polar o-ZrO2 with 6.25% of the cations replaced by Er and 1.56% of the O sites left vacant as compensation, (111) epitaxial film, -2% biaxial strain, alloy modeled by one Zr30Er2O63 SQS | r2SCAN+rVV10 | mean Bader charge of Er 2.19 e | mean Bader charge of Zr 2.68 e | mean Bader charge of O -1.35 e
Hf0.5Zr0.5O2 in the tetragonal P42/nmc structure with Er replacing 6.25% of the cations, charge-balanced by vacancies on 1.56% of the O sites, in-plane lattice fixed to the polar phase's (001) plane at 0% biaxial strain, most stable orientation of this phase, one Hf15Zr15Er2O63 special quasirandom structure | r2SCAN+rVV10 (remark: the tetragonal cell is distorted, and is tetragonal only on average) | mean Bader charge of Er 2.23 e | mean Bader charge of Hf 2.73 e | mean Bader charge of Zr 2.69 e | mean Bader charge of O -1.36 e